Simulation summary

| crystal | symmetry | theory | remark | mixing energy relative to MgMoO4 and CaMoO4 in the P2/c structure [meV atom⁻¹] |
|---|---|---|---|---|
| Ca1 Mg3 Mo4 O16 | C2 | MS2 | doubtful: it includes the strain energy of another functional's geometry | 27.42 |